Computed values

compound & system & theory & remark & transition-state level on the energy profile, with the gas-phase reactant as zero [eV] \\
\hline
CH$_{3}$CH$_{2}$CH$_{3}$* dissociation to CH$_{3}$CH$_{2}$CH$_{2}$* + H* at the (10$\bar{1}$5) surface of ruthenium & - & RPBE//rev-vdW-DF2 & - & 0.87 \\
reaction N2H4* → 2 NH2* on Mo(110) precovered with 1.7 PhEt per nm² & 1.75 nm² cell, PhEt: ethylbenzene & optB88-vdW//rev-vdW-DF2 & the same calculation in rev-vdW-DF2 missed its lab check on clean surfaces' barriers; the search may have missed a lower arrangement of the layer; any barrier to entering the layer is left out & -1.03 \\